Task: estimate the r²SCAN result for the (10-10) surface of YSc3Ni4 (R-3m) (5.1 Å film).
Answer: E$_{surf}$ 1.49 J/m^2

Q: What does PBEsol give for hexagonal Ti$_2$Ge(10$\bar{1}$0) (P$\bar{6}$2m) (t$_{film}$ = 11.9 Å)?
A: The E$_{surf}$ is 2.37 J/m^2.

Q: What does r2SCAN+D3(BJ) give for the (0001) surface of CuAl4 (R-3m) (11.1 Å film)?
A: The E$_{surf}$ is 1.06 J/m^2.

Q: What does r²SCAN give for orthorhombic Ni$_2$Nb$_2$GeSi(010) (Pmc2$_1$) (t$_{film}$ = 14.2 Å)?
A: The E$_{surf}$ is 2.45 J/m^2.

Task: estimate the PBEsol result for hexagonal PdSrSb(11$\bar{2}$0) (P6$_3$/mmc) (t$_{film}$ = 9.0 Å).
Answer: E$_{surf}$ 0.96 J/m^2

Task: estimate the MACE-MPA-0 (machine-learned potential) result for tetragonal manganese mononitride(110) (I4/m) (t$_{film}$ = 15.8 Å).
Answer: E$_{surf}$ 0.45 J/m^2

Q: What does HSE06 give for orthorhombic silver(II) fluoride(010) (Pbcn) (t$_{film}$ = 5.3 Å) (remark: doubtful: it includes the strain energy of another functional's geometry)?
A: The E$_{surf}$ is 0.66 J/m^2.

Task: estimate the PET-OMAD-S (machine-learned potential) result for the (110) surface of In3Ga2Te5 (I4/mmm) (9.1 Å film).
Answer: E$_{surf}$ 0.22 J/m^2